- SiH3Cl* dissociation to SiH3* + Cl* on the (111) face of Si-terminated NiSi2 carrying 5.2 CH2CHCH2 per nm², 1.15 nm² surface supercell: harmonic transition-state theory on RPBE//rev-vdW-DF2 (remark: the layer has a lower arrangement that the search missed; the surface itself rearranges; the layer rearranges into a higher form than its reference, and a lower one may exist; the search may have missed a lower arrangement of the layer; only an estimate, as no saddle converged) log10 of the reactive sticking coefficient at 300 °C, neglecting site blocking by the layer -32.7
- yttrium (P63/mmc, No. 194), cleavage along the (10-11) plane, bulk interplanar distance at the cut d = 2.32 Å: PBEsol on rescaled r²SCAN geometries (remark: not checked against measurements) work of cleavage into two relaxed (1×1) surfaces 2.19 J/m^2, rigid decohesion energy (sum over both surfaces, no relaxation) 2.25 J/m^2, rigid-block cohesive strength estimated at the separation of maximum traction in r2SCAN 9.25 GPa
- gaseous Ti(C5Me5)(OMe)2, name: dimethoxo(pentamethylcyclopentadienyl)titanium: binary-encounter-Bethe (BEB) theory on G0W0 levels//ωB97X-D3(BJ) (remark: not checked against measurements) total cross section for ionization by electron impact at 50 eV 39.0 Å², total cross section for ionization by electron impact at 70 eV 41.3 Å², total cross section for ionization by electron impact at 100 eV 40.2 Å², total cross section for ionization by electron impact at 200 eV 32.1 Å², total cross section for ionization by electron impact at 500 eV 18.9 Å², total cross section for ionization by electron impact at 1000 eV 11.5 Å²
- hydrogen interstitial defect in a-In-W-O, In/W = 14/1: r²SCAN (remark: a learned potential made the glass; not checked against measurements; the RPA puts such levels lower in energy; single trapped electrons weren't searched, and may be lower in hybrids) σ[ε(+1/-1)] over sites (q = -1: hydride only) 0.15 eV
- germanium (Fd-3m, No. 227), interstitial C at the perfect screw dislocation, Burgers vector 1/2⟨110⟩, line along ⟨110⟩, core structure: glide set, reconstructed with a double period, one defect per 16.1 Å of line: r²SCAN d_min(C–X) in bulk, X = any neighboring atom, charge state 0 1.83 Å, Lowdin charge of C, bulk defect in charge state 0 -0.85 e, bulk defect relaxation volume (q = 0) 12.7 Å³
- B-niobium pentoxide (C2/c, No. 15), iridium-on-niobium substitution: HSE06 d_min(Ir–O), q = +4 1.76 Å, Ir off-site displacement, q = +4 0.26 Å, d_min(Ir–O), q = +3 1.76 Å, Ir off-site displacement, q = +3 0.24 Å, d_min(Ir–O), q = +2 1.78 Å, Ir off-site displacement, q = +2 0.21 Å
- S at the Σ3 (111)[1-10] symmetric tilt grain boundary of bcc W, solute coverage of one atom per 0.70 nm²: RPBE (remark: only its sign in r2SCAN was checked against measurements) Rice-Wang change in work of separation per solute atom, solute at its most stable site on either fracture surface (negative if embrittling) -2.17 eV
- the transition state of the gas-phase ligand exchange Rh(Me-amd)(CO)2 + GeH4 → RhH(CO)2 + GeH3N(C(CH3)(NCH3))(CH3), singlet path; Me-amd: N,N'-dimethylacetamidinate: ωB97X-D3(BJ) r(Ge–N) for the bond being formed 2.69 Å, Mayer's bond order for the nascent germanium-nitrogen bond 0.13